{"compound": "gas-phase oxidative addition Ru(acac)2(CO) + N2H4 → Ru(acac)2(NH2)2(CO)", "system": "acac: acetylacetonate", "method": "ωB97M-V//ωB97X-D3(BJ)", "remark": "this method missed its lab check on activation energies; spin-contaminated", "transition-state enthalpy at 298 K (relative to the separated reactants, singlet path, step 1 of 2) [kJ/mol]": 7.5}
{"compound": "the gas-phase ligand exchange Sc(Me-amd)Cp2 + SiH3N(CH3)2 → Sc(N(CH3)2)Cp2 + SiH3N(C(CH3)(NCH3))(CH3)", "system": "Me-amd: N,N'-dimethylacetamidinate", "method": "PW6B95-D3(BJ)//ωB97X-D3(BJ)", "remark": "not checked against measurements", "transition-state enthalpy at 298 K (relative to the separated reactants, singlet path, step 2 of 2) [kJ/mol]": 50.0}